Computed values

Compound  Space group  Method  Remark  ΔEf [eV per atom]
Ti3InB  Pm-3m  PBEsol  -  -0.43
CaCuBiTe3  P21/m  PBEsol  -  -0.59
Nb2Ir3Pt3  Fmmm  AM05  -  -0.56
Ba2MgSeO6  Fm-3m  mBEEF  -  -2.27
SrOsIrSe6  P312  PET-OMat-S (machine-learned potential)  doubtful: it relaxed to a cell whose proportions differ from the given one's by over 8%  -0.41
bismuth aluminum sulfide (Bi3AlS6)  R3m  r2SCAN+D4  doubtful: it includes the strain energy of another functional's geometry  -0.60
cadmium zinc oxide (CdZn4O5)  C2/m  SCAN+rVV10  doubtful: it includes the strain energy of another functional's geometry  -1.49
SrMg2Ag3  P6/mmm  r2SCAN  -  -0.19
AsBiIn3P  Imm2  PET-MAD-S 1.6 (machine-learned potential)  -  -0.23
WNi2Al3 intermetallic  P4/mmm  OFR2  -  -0.42
C2Hf3MoN4Zr2  Amm2  HSE06  -  -1.33
Zr4Cu intermetallic  I4/mmm  HSE06  -  -0.03
Cu3Au-type Ir3Nb  -  HSE06  -  -0.81
tungsten molybdenum nitride (W3MoN4)  P-6m2  SOGGA11  -  -0.24
Al3BN3P  P3m1  RPA@r2SCAN  -  -1.25
TiSiP2  Pm  PET-OMAD-S (machine-learned potential)  -  -0.68